DFT results

With r2SCAN with spin–orbit coupling, we obtain for stillwellite-type barium borophosphate a spin-orbit-induced spin splitting in the valence band of 0.00 meV and a SOC-induced conduction-band spin splitting of 0.00 meV.
Calculations on CaCuTeF (P4/nmm) with r2SCAN with spin–orbit coupling yield a spin-orbit-induced spin splitting in the valence band of 0.00 meV, a valence-band spin-splitting coefficient α of 0.00 eV Å, a SOC-induced conduction-band spin splitting of 0.00 meV and a coefficient α of the linear-in-k spin splitting in the conduction band of 0.00 eV Å.
Calculations on germyl chloride (GeH3Cl) (Cmc2_1) with r2SCAN with spin–orbit coupling yield a spin-orbit-induced spin splitting in the valence band of 0.00 meV and a SOC-induced conduction-band spin splitting of 5 meV.
With r2SCAN with spin–orbit coupling, we obtain for KTl3In2Cl6 (C2/m) a spin-orbit-induced spin splitting in the valence band of 0.00 meV, a valence-band spin-splitting coefficient α of 0.00 eV Å, a SOC-induced conduction-band spin splitting of 0.00 meV and a coefficient α of the linear-in-k spin splitting in the conduction band of 0.00 eV Å.
Calculations on Rb2ScIO6 (R-3m) with r2SCAN with spin–orbit coupling yield a spin-orbit-induced spin splitting in the valence band of 0.00 meV, a valence-band spin-splitting coefficient α of 0.00 eV Å, a SOC-induced conduction-band spin splitting of 0.00 meV and a coefficient α of the linear-in-k spin splitting in the conduction band of 0.00 eV Å.
With r2SCAN with spin–orbit coupling, we obtain for C18H20N2NiO4 (P-1) a spin-orbit-induced spin splitting in the valence band of 0.00 meV, a valence-band spin-splitting coefficient α of 0.00 eV Å, a SOC-induced conduction-band spin splitting of 0.00 meV and a coefficient α of the linear-in-k spin splitting in the conduction band of 0.00 eV Å.
With r2SCAN with spin–orbit coupling, we obtain for Cs2Sc2TiSe6 (C2/m) a spin-orbit-induced spin splitting in the valence band of 0.00 meV, a valence-band spin-splitting coefficient α of 0.00 eV Å, a SOC-induced conduction-band spin splitting of 0.00 meV and a coefficient α of the linear-in-k spin splitting in the conduction band of 0.00 eV Å.
Calculations on Na2LaInCl6 (R3) with r2SCAN with spin–orbit coupling yield a spin-orbit-induced spin splitting in the valence band of 1 meV, a SOC-induced conduction-band spin splitting of 12 meV and a coefficient α of the linear-in-k spin splitting in the conduction band of 0.08 eV Å.
With r2SCAN with spin–orbit coupling, we obtain for silicon dioxide (SiO2) (Ibam) a spin-orbit-induced spin splitting in the valence band of 0.00 meV, a valence-band spin-splitting coefficient α of 0.00 eV Å, a SOC-induced conduction-band spin splitting of 0.00 meV and a coefficient α of the linear-in-k spin splitting in the conduction band of 0.00 eV Å.
With r2SCAN with spin–orbit coupling, we obtain for W3Te2Se4 (P-6m2) a spin-orbit-induced spin splitting in the valence band of 400 meV and a SOC-induced conduction-band spin splitting of 27 meV.
Calculations on Ba8RhP3Cl4 (R-3m) with r2SCAN with spin–orbit coupling yield a spin-orbit-induced spin splitting in the valence band of 0.00 meV, a valence-band spin-splitting coefficient α of 0.00 eV Å, a SOC-induced conduction-band spin splitting of 0.00 meV and a coefficient α of the linear-in-k spin splitting in the conduction band of 0.00 eV Å.
Calculations on KZn2(HPO4)(PO4) (P-1) with r2SCAN with spin–orbit coupling yield a spin-orbit-induced spin splitting in the valence band of 0.00 meV, a valence-band spin-splitting coefficient α of 0.00 eV Å, a SOC-induced conduction-band spin splitting of 0.00 meV and a coefficient α of the linear-in-k spin splitting in the conduction band of 0.00 eV Å.
Calculations on ScInSnI6 (P312) with r2SCAN with spin–orbit coupling yield a spin-orbit-induced spin splitting in the valence band of 190 meV, a valence-band spin-splitting coefficient α of 0.61 eV Å and a SOC-induced conduction-band spin splitting of 33 meV.
With r2SCAN with spin–orbit coupling, we obtain for GaSnIrS2 (Cm) a spin-orbit-induced spin splitting in the valence band of 22 meV, a valence-band spin-splitting coefficient α of 0.36 eV Å, a SOC-induced conduction-band spin splitting of 67 meV and a coefficient α of the linear-in-k spin splitting in the conduction band of 0.53 eV Å.
Calculations on phosphoryl trifluoride (POF3) (P-3m1) with r2SCAN with spin–orbit coupling yield a spin-orbit-induced spin splitting in the valence band of 0.00 meV, a valence-band spin-splitting coefficient α of 0.00 eV Å, a SOC-induced conduction-band spin splitting of 0.00 meV and a coefficient α of the linear-in-k spin splitting in the conduction band of 0.00 eV Å.
With r2SCAN with spin–orbit coupling, we obtain for Hg2Sn3S8 (C2/m) a spin-orbit-induced spin splitting in the valence band of 0.00 meV, a valence-band spin-splitting coefficient α of 0.00 eV Å, a SOC-induced conduction-band spin splitting of 0.00 meV and a coefficient α of the linear-in-k spin splitting in the conduction band of 0.00 eV Å.
Calculations on C14H15ClO2 (P2_1) with r2SCAN with spin–orbit coupling yield a spin-orbit-induced spin splitting in the valence band of 0.00 meV and a SOC-induced conduction-band spin splitting of 0.00 meV.
With r2SCAN with spin–orbit coupling, we obtain for ordered MgTe0.25Se0.5S0.25 (P-4m2) a spin-orbit-induced spin splitting in the valence band of 0.00 meV and a SOC-induced conduction-band spin splitting of 0.00 meV.
With r2SCAN with spin–orbit coupling, we obtain for NaTl2AlF6 (R-3m) a spin-orbit-induced spin splitting in the valence band of 0.00 meV, a valence-band spin-splitting coefficient α of 0.00 eV Å, a SOC-induced conduction-band spin splitting of 0.00 meV and a coefficient α of the linear-in-k spin splitting in the conduction band of 0.00 eV Å.
Calculations on RbCaAlS3 (Cmcm) with r2SCAN with spin–orbit coupling yield a spin-orbit-induced spin splitting in the valence band of 0.00 meV, a valence-band spin-splitting coefficient α of 0.00 eV Å, a SOC-induced conduction-band spin splitting of 0.00 meV and a coefficient α of the linear-in-k spin splitting in the conduction band of 0.00 eV Å.
Calculations on Ba3Cu2Sc2O5S2 (I4/mmm) with r2SCAN with spin–orbit coupling yield a spin-orbit-induced spin splitting in the valence band of 0.00 meV, a valence-band spin-splitting coefficient α of 0.00 eV Å, a SOC-induced conduction-band spin splitting of 0.00 meV and a coefficient α of the linear-in-k spin splitting in the conduction band of 0.00 eV Å.
Calculations on Cs3K2TlF6 (C2/m) with r2SCAN with spin–orbit coupling yield a spin-orbit-induced spin splitting in the valence band of 0.00 meV, a valence-band spin-splitting coefficient α of 0.00 eV Å, a SOC-induced conduction-band spin splitting of 0.00 meV and a coefficient α of the linear-in-k spin splitting in the conduction band of 0.00 eV Å.
With r2SCAN with spin–orbit coupling, we obtain for C6H16Cl2GeP2 (C2/c) a spin-orbit-induced spin splitting in the valence band of 0.00 meV, a valence-band spin-splitting coefficient α of 0.00 eV Å, a SOC-induced conduction-band spin splitting of 0.00 meV and a coefficient α of the linear-in-k spin splitting in the conduction band of 0.00 eV Å.
Calculations on C22H26O6S (Amm2) with r2SCAN with spin–orbit coupling yield a spin-orbit-induced spin splitting in the valence band of 0.00 meV and a SOC-induced conduction-band spin splitting of 0.00 meV.